Calculated properties

BEEF-vdW gives W (Im-3m) an electronic density of states near the Fermi level (within about 0.4 eV) of 0.471 states/eV per atom. r2SCAN+D3(BJ)-ATM gives K2Na2HgAs2(11-20) (R-3m) (8.0 Å film) an electron affinity χ of 2.43 eV. r2SCAN+SOC predicts that Bi substituting for Ba (site 2 of 2) in 9R-BaRuO3 (R-3m) (1 in 6) (remark: doubtful: it includes the strain energy of another functional's geometry) has a substitution energy E_sub of 5.36 eV. LDA gives Pb3SnSe4(110) (P4/mmm) (12.1 Å film) (remark: doubtful: it includes the strain energy of another functional's geometry) an E_surf of 0.31 J m-2. LDA gives TiAl12(001) (Im-3) (3.8 Å film) (remark: doubtful: it includes the strain energy of another functional's geometry) an E_surf of 1.28 J m-2. LDA gives Mg2PtSn(0001) (P63/mmc) (12.6 Å film) a work function Φ of 2.94 eV. LDA predicts that B1 NbC has an electronic density of states near the Fermi level (within about 0.4 eV) of 0.373 states/eV per atom. HSE06 predicts that YHf2N3 (P-3m1) has a theoretical energy gap of 0.00 eV. r2SCAN gives ruthenium replacing iron (Ru_Fe) in ZrTiFe2Ir2Al2 (P-4m2) (1 in 8) a lattice parameter along the a axis of 4.294 Å, a c-axis lattice parameter of 6.100 Å, an avg. dopant–NN distance (14 neighbors) of 2.825 Å and a relative change in volume per atom of 0.717 %. r2SCAN predicts that Pd substituting for Al in fluorite-type PtAl2 (Fm-3m) (1 in 16) has an electronic density of states near the Fermi level (within about 0.4 eV) of 0.382 states/eV per atom. MEAM (force field) gives Pd3Cu7 (C2/m) a Voigt–Reuss–Hill shear modulus of 51.54 GPa, a modulus of elasticity (Hill average) of 139.8 GPa, a ν_VRH of 0.356, a speed of sound (longitudinal, polycrystalline) of 4.701 km/s, an isotropic aggregate VS of 2.222 km/s and a Debye characteristic temperature from elastic data of 323.8 K. r2SCAN+SOC predicts that the (110) surface of NbW2Mo (Fm-3m) (11.2 Å film) has an electronic density of states near the Fermi level (within about 0.2 eV) of 0.676 states/eV per atom. MACE-MPA-0 (machine-learned potential) gives RbTlZn2Sb2 (P-3m1) a mean atomic volume of 32.7 A^3/atom. r2SCAN+rVV10 predicts that Y5NiAu4(101) (P4/mmm) (13.8 Å film) has a work function Φ of 3.55 eV. PBEsol gives Cu6Zn5Al(010) (Cmmm) (18.9 Å film) a work function Φ of 4.87 eV. r2SCAN gives ScCuSSe(110) (C2/m) (10.7 Å film) an ionization potential (IP) of 5.48 eV. PBEsol gives Ti4Ru2Fe4Ir2Zn3Ga (Fmm2) a magnetic moment per atom of 0.26 μB/atom. PBEsol predicts that a neutral Ta vacancy in Ta2PtAl3 (R-3m) (24-atom cell) has an electronic density of states near the Fermi level (within about 0.4 eV) of 0.509 states/eV per atom. r2SCAN predicts that V2IrTe6(100) (C2/m) (9.6 Å film) has a theoretical energy gap of 0.00 eV. SCAN+rVV10 gives Ag11AuAlSn3 (P4/mmm) (remark: doubtful) an electronic density of states near the Fermi level (within about 0.4 eV) of 0.267 states/eV per atom. N12 predicts that a neutral copper interstitial defect (Cu_i) in K4CdBr6 (R-3c) (44-atom cell, from the pure elements) (remark: doubtful: it includes the strain energy of another functional's geometry) has a ΔEf of 2.65 eV. WC gives TaNbCo4Ga2 (P4/mmm) (remark: doubtful: it includes the strain energy of another functional's geometry) a ΔE_mix vs. Fm-3m TaCo2Ga and Fm-3m NbCo2Ga of -0.506 meV atom⁻¹. PBEsol predicts that a thin film exposing the (100) face of Mn2Ga5 (about 9 Å thick) has an electronic density of states near the Fermi level (within about 0.2 eV) of 0.476 states/eV per atom, a DOS spin polarization near EF of -29.21 % and a largest atomic spin magnetic moment of 2.850 Bohr magnetons. PBEsol+SOC predicts that Pb substituting for Al in MnIr3Al2 (P4/mmm) (1 in 8) has an electronic density of states near the Fermi level (within about 0.4 eV) of 0.418 states/eV per atom, a total magnetic moment per cell of 0.101 Bohr magnetons, a largest atomic spin magnetic moment of 3.636 Bohr magnetons and a maximum absolute local orbital moment of 0.058 Bohr magnetons.